Calculated properties

formula	system	method	remark	quadrupole coupling C_Q of ¹⁷O [MHz]	field-gradient asymmetry η
low-density amorphous InGaZnO4 (4.75 g/cm³)	O atom (bonded to 1 In and 2 Zn at 1.86 to 2.00 Å), defect-free, quenched sample 1	r2SCAN	such values missed their lab check; a learned potential made the glass	4.72	0.57